Q: What does r2SCAN meta-GGA give for Ni3MnS4 (P-43m)?
A: The site-resolved magnetic moment (Ni) is 0.61 Bohr magnetons, the site-resolved magnetic moment (Mn) is -1.50 Bohr magnetons and the site-resolved magnetic moment (S) is 0.10 Bohr magnetons.

Q: What does r2SCAN meta-GGA give for Bi3AlMo2O12 (#15)?
A: The first-neighbor distance r(Mo–O) is 1.75 Å, the first-neighbor distance r(Al–O) is 1.79 Å and the first-neighbor distance r(Bi–O) is 2.22 Å.